Computed values

rhombohedral NiMgO3 [R-3] / HSE06 / calculated band gap Eg 3.11 eV
tetragonal AuCdCuSiTe4 [I-4] / HSE06+D3 / calculated band gap Eg 1.18 eV
hexagonal PtBaO3 [P6_3cm] / HSE06 / calculated band gap Eg 3.70 eV
cubic InAuTi [F-43m] / HSE06 / calculated band gap Eg 0.71 eV
monoclinic LiGeAsO5 [C2/m] / HSE06 / calculated band gap Eg 5.24 eV
orthorhombic Ca2AgNi2V2O12As [Ibca] / r²SCAN+U / calculated band gap Eg 2.33 eV
tetragonal ordered Hf0.75Ti0.25O2 [I-42m] / DD-r²SCANH with spin-orbit coupling / calculated band gap Eg 5.76 eV
tetragonal PdBeSe2 [P4_2/mmc] / HSE06 / calculated band gap Eg 1.14 eV